## Au5Ni (P4/mmm)
r2SCAN results
lowest optical phonon at the zone centre (negative if imaginary): 40.86 cm⁻¹

## AlAg₂BS₄ (I4̄)
optB88-vdW results
lowest optical phonon at the zone centre (negative if imaginary): 22.91 cm⁻¹

## GaAgI₄ (I4̄), at 3 gigapascals
PBEsol results
lowest optical phonon at the zone centre (negative if imaginary): 39.26 cm⁻¹
mean electronic relative permittivity: 5.933
long-wavelength refractive index (mean over directions): 2.436
birefringence (extraordinary less ordinary index): 0.023

## C₂INO (P1̄), in the unit cell of C₂BrNO
rVV10 results
lowest optical phonon at the zone centre (negative if imaginary): 38.94 cm⁻¹